First-principles data

crystal & case & method & remark & result \\
\hline
amorphous Al$_{2}$O$_{3}$ with 7.2 F atoms/nm² & C atom (bonded to 2 H and C, and to Al of the surface) of intact adsorbed AlEt3, surface coverage 0.90 nm⁻² & PBEsol ΔSCF on r2SCAN+rVV10 geometries & not checked against measurements; one small patch, and a learned potential made the glass; the surface is metastable, as it has a lower form; partly dissociated, with a bond stretched by over 18%; a bond of the surface opens & C 1s binding energy minus that of C with bonds to 2 H, C and Al in triethylaluminium vapour 0.95 eV \\
clean Cu(111) surface & C atom (bonded to H and 2 C, and to Cu of the surface; one of 2 alike) of intact adsorbed MgCp2, surface coverage 1.14 nm⁻² & r2SCAN ΔSCF on r2SCAN+rVV10 geometries & not checked against measurements; partly dissociated, with a bond stretched by over 18%; at best metastable, as a reacted form is lower & core-level C 1s binding-energy shift (relative to C bonded to H, 2 C and Mg in gaseous MgCp2, after adding the adsorbate-free surface's work function) -1.35 eV; initial-state part of the C 1s shift (relative to C bonded to H, 2 C and Mg in gaseous MgCp2, after adding the adsorbate-free surface's work function) 1.04 eV; final-state (screening) part of the C 1s shift (relative to C bonded to H, 2 C and Mg in gaseous MgCp2, after adding the adsorbate-free surface's work function) -2.39 eV \\
bare RuAl(110) & C atom (bonded to 3 H and Si; one of 3 alike) of intact adsorbed SiMe3(OMe), coverage 1.00 per nm² & PBEsol ΔSCF on r2SCAN+rVV10 geometries & not checked against measurements; at best metastable, as a reacted form is lower; the hole is probably overscreened in this small cell; a charge-transfer final state, so the main line may lie higher & core-level C 1s binding-energy shift (relative to C bonded to 3 H and Si in gaseous SiMe3(OMe), after adding the adsorbate-free surface's work function) 0.19 eV \\
clean Ru(0001) surface & C atom (bonded to 3 H and N) of intact adsorbed MeNH2, surface coverage 0.99 nm⁻² & r2SCAN ΔSCF on r2SCAN+rVV10 geometries & not checked against measurements & core-level C 1s binding-energy shift (relative to C bonded to 3 H and N in gaseous MeNH2, after adding the adsorbate-free surface's work function) -0.86 eV; initial-state part of the C 1s shift (relative to C bonded to 3 H and N in gaseous MeNH2, after adding the adsorbate-free surface's work function) 1.79 eV; final-state (screening) part of the C 1s shift (relative to C bonded to 3 H and N in gaseous MeNH2, after adding the adsorbate-free surface's work function) -2.65 eV \\
hydroxylated monoclinic ZrO2(-111), with 4.5 bridging OH per nm² & C atom (in C6H6N; bonded to N and 2 C) of the adsorbed product of the step OH* + aniline → NHPh* + H2O, coverage 0.75 per nm² & HSE06 ΔSCF on r2SCAN+rVV10 geometries & not checked against measurements; the product may have lower forms & C 1s core-level shift relative to C bonded to N and 2 C in gas-phase aniline -1.32 eV \\
4H-SiC with a nitrided SiO$_{2}$ dielectric on its polar faces & C atom (bonded to 1 H at 1.09 Å and 3 Si at 1.98 to 2.01 Å; 4.8 Å from the defect's centre; 0.5 Å into the amorphous SiO2 from the interface at the Si face (0001) of 4H-SiC) at interstitial H (charge -1; 5.3 Å into the amorphous SiO2 from the interface at the Si face (0001) of 4H-SiC) in a stack & HSE06 ΔSCF & atoms' shifts narrowly missed their lab check; one small model of the interface; atoms move off their sites; includes this model's interface dipole & C 1s BE shift (reference: mean peak position inside defect-free 4H-SiC) 0.21 eV \\
dried a-SiO$_{2}$ with strained, exposed Si atoms and 1.4 free OH groups per nm² & C atom (bonded to 2 C and N) of intact adsorbed aniline, surface coverage 0.69 nm⁻² & r2SCAN ΔSCF on r2SCAN+rVV10 geometries & not checked against measurements; one small patch, and a learned potential made the glass; the surface is metastable, as it has a lower form & C 1s core-level shift relative to C bonded to N and 2 C in gas-phase aniline 0.79 eV; initial-state part of the C 1s shift (relative to C bonded to N and 2 C in gaseous aniline) 1.62 eV; final-state (screening) part of the C 1s shift (relative to C bonded to N and 2 C in gaseous aniline) -0.83 eV \\
bare m-HfO$_{2}$(-111) surface & C atom (bonded to H and 2 O, and to O of the surface) of intact adsorbed HCOOH, surface coverage 0.76 nm⁻² & PBEsol ΔSCF on r2SCAN+rVV10 geometries & not checked against measurements; at best metastable, as a reacted form is lower & ΔBE(C 1s) vs. C bonded to H and 2 O in HCOOH(g) -1.37 eV \\
bare, unpassivated (100) TiN & C atom (bonded to 2 O and C, and to N of the surface) of intact adsorbed CF3COOH, surface coverage 0.86 nm⁻² & PBEsol ΔSCF on r2SCAN+rVV10 geometries & not checked against measurements; at best metastable, as a reacted form is lower & chemical shift of the carbon 1s binding energy relative to C with 2 O and one C as neighbours in CF$_{3}$COOH vapour after adding the work function of the surface without adsorbate -4.14 eV \\
Si(100)-(2×1) with one OH and one H coadsorbed on each dimer in a non-alternating arrangement along the row & C atom (in C5H9N2, which has no bond to the surface; bonded to 3 H and N; C-N 1.45 Å) of reacted 1,3-dimethylimidazol-2-ylidene (turned into C5H9N2 (with H from the slab, with no bond to the surface)), surface coverage 0.85 nm⁻² & r2SCAN ΔSCF on r2SCAN+rVV10 geometries & not checked against measurements; other products may be lower & core-level C 1s binding-energy shift (relative to C bonded to 3 H and N in gaseous IMe) 0.46 eV; initial-state part of the C 1s shift (relative to C bonded to 3 H and N in gaseous IMe) 1.64 eV; final-state (screening) part of the C 1s shift (relative to C bonded to 3 H and N in gaseous IMe) -1.18 eV \\
pristine (010) facet of Pnma NiSi (smallest lattice constant b) & C atom (bonded to O and Co, and to Si of the surface) of intact adsorbed CoCp(CO)2, surface coverage 0.89 nm⁻² & PBEsol ΔSCF on r2SCAN+rVV10 geometries & not checked against measurements; the thin slab distorts; the surface is metastable, as it has a lower form; partly dissociated, with a bond stretched by over 18%; a bond of the surface opens & XPS chemical shift of C 1s from C bonded to O and Co in gas-phase cyclopentadienylcobalt dicarbonyl, with the work function of the surface before adsorption added -2.54 eV \\
0.5 ML O(3-fold hollow)/Mo(110)-(2×1) & C atom (in C6H8Ru; bonded to H, 2 C and Ru; one of 4 alike) of reacted (benzene)(1,3-cyclohexadiene)ruthenium (split into C6H8Ru (on Mo and O) and C6H6 (with no bond to the surface)), surface coverage 0.89 nm⁻² & r2SCAN ΔSCF on r2SCAN+rVV10 geometries & not checked against measurements; other products may be lower & core-level C 1s binding-energy shift (relative to C bonded to H, 2 C and Ru in gaseous Ru(C6H6)(chd), 1.42, 1.43 and 2.13 Å from its heavy neighbours, after adding the adsorbate-free surface's work function) -0.34 eV; initial-state part of the C 1s shift (relative to C bonded to H, 2 C and Ru in gaseous Ru(C6H6)(chd), 1.42, 1.43 and 2.13 Å from its heavy neighbours, after adding the adsorbate-free surface's work function) 1.70 eV; final-state (screening) part of the C 1s shift (relative to C bonded to H, 2 C and Ru in gaseous Ru(C6H6)(chd), 1.42, 1.43 and 2.13 Å from its heavy neighbours, after adding the adsorbate-free surface's work function) -2.04 eV \\
clean Rh(111) surface & C atom (in C2H6N; bonded to 3 H and N; one of 2 alike) of reacted Sn(NMe2)4 (split into C6H18N3Sn (on Rh) and C2H6N (on Rh)), surface coverage 1.01 nm⁻² & RPBE ΔSCF on r2SCAN+rVV10 geometries & not checked against measurements; other products may be lower & C 1s core-electron binding energy shift (ΔCEBE) relative to C attached to 3 H and one N in gaseous TDMASn, corrected by adding the work function of the surface without adsorbates -0.71 eV \\
hydroxylated hexagonal La$_{2}$O$_{3}$(0001) surface at a coverage of 10.0 OH nm⁻² & C atom (in C6H16HfN2; bonded to 3 H and C; one of 2 alike) of the adsorbed product of the step O-H* + O-Hf(NEtMe)3* → (O)2Hf(NEtMe)2* + HNEtMe (earlier: Hf(NEtMe)4 binds at O-H and loses NEtMe as HNEtMe), surface coverage 0.83 nm⁻² & PBEsol ΔSCF on r2SCAN+rVV10 geometries & not checked against measurements; one of several forms of this termination; the surface is metastable, as it has a lower form; the product may have lower forms; a little less sure, as it converged slowly & C 1s binding energy shift relative to C bonded to 3 H and one C in gas-phase Hf(NEtMe)4 -1.58 eV \\
bare amorphous InGaZnO4 & C atom (bonded to 3 H and Al; C-Al 1.95 Å) of intact adsorbed AlMe3, coverage 0.86 per nm² & r2SCAN ΔSCF on r2SCAN+rVV10 geometries & not checked against measurements; one small patch, and a learned potential made the glass; at best metastable, as a reacted form is lower & C 1s XPS chemical shift vs. gas-phase Al(CH3)3 (its C bonded to 3 H and Al) -0.51 eV; initial-state term of the carbon 1s core-level shift (CLS), taking carbon bonded to 3 H and Al in an isolated Al(CH₃)₃ molecule as zero 0.39 eV; final-state (screening) part of the C 1s shift (relative to C bonded to 3 H and Al in gaseous AlMe3) -0.90 eV \\
bare Ir(111) & C atom (in C2H5Zn; bonded to 3 H and C) of reacted ZnEt2 (split into C2H5Zn (on Ir) and C2H5 (on Ir)), coverage 0.98 per nm² & r2SCAN ΔSCF on r2SCAN+rVV10 geometries & not checked against measurements; other products may be lower & C 1s core-electron binding energy shift (ΔCEBE) from C bonded to 3 H and C in an isolated ZnEt2 molecule, with the adsorbate-free slab's work function added -1.11 eV; initial-state part of the C 1s shift (relative to C bonded to 3 H and C in gaseous ZnEt2, after adding the adsorbate-free surface's work function) 0.68 eV; final-state (screening) part of the C 1s shift (relative to C bonded to 3 H and C in gaseous ZnEt2, after adding the adsorbate-free surface's work function) -1.79 eV \\
bare, unpassivated (10-10) GaN & C atom (in C2H6N; bonded to 3 H and N; one of 2 alike) of the adsorbed product of the step SiMe3(NMe2) → SiMe3* + NMe2*, surface coverage 1.01 nm⁻² & HSE06 ΔSCF on r2SCAN+rVV10 geometries & not checked against measurements; the product may have lower forms & XPS chemical shift of C 1s with respect to C bonded to 3 H and one N in gaseous (dimethylamino)trimethylsilane -1.32 eV \\
clean Pt(111) surface & C atom (in C9H9O3Ru; bonded to 2 H and C, and to Pt of the surface) of the adsorbed product of the step Ru(dmbd)(CO)3 → C9H9O3Ru* + H* (Ru(dmbd)(CO)3 dissociates at a C-H bond of one of the diene's methyls; dmbd = 2,3-dimethylbutadiene), surface coverage 0.94 nm⁻² & PBEsol ΔSCF on r2SCAN+rVV10 geometries & not checked against measurements; the program warned about the relaxation's electronic state; the product may have lower forms & core-level C 1s binding-energy shift (relative to C bonded to 2 H, C and Ru in gaseous Ru(dmbd)(CO)3, after adding the adsorbate-free surface's work function) -0.43 eV \\
CoSi$_{2}$(111) (bare, Si-Co-Si termination) & C atom (bonded to 3 C and N; C-C 1.52 to 1.53 Å, C-N 1.55 Å) of intact adsorbed SiH2(NHtBu)2, surface coverage 0.91 nm⁻² & PBEsol ΔSCF on r2SCAN+rVV10 geometries & not checked against measurements; at best metastable, as a reacted form is lower & core-level C 1s binding-energy shift (relative to C bonded to N and 3 C in gaseous SiH2(NHtBu)2, after adding the adsorbate-free surface's work function) 0.06 eV \\
(0001)-oriented β-Si$_{3}$N$_{4}$ with surface concentrations of 6.0 × 10¹⁴ NH$_{2}$/cm² and 6.0 × 10¹⁴ NH/cm² & C atom (in C3H9Si; bonded to 3 H and Si; one of 3 alike) of the adsorbed product of the step N-H* + SiMe3Cl → N-SiMe3* + HCl, surface coverage 0.67 nm⁻² & r2SCAN ΔSCF on r2SCAN+rVV10 geometries & not checked against measurements; the product may have lower forms & ΔE$_{B}$(C 1s) relative to C bound to one Si and 3 H in gaseous (CH3)3SiCl -1.71 eV; initial-state part of the C 1s shift (relative to C bonded to 3 H and Si in gaseous SiMe3Cl) -0.76 eV; final-state (screening) part of the C 1s shift (relative to C bonded to 3 H and Si in gaseous SiMe3Cl) -0.95 eV \\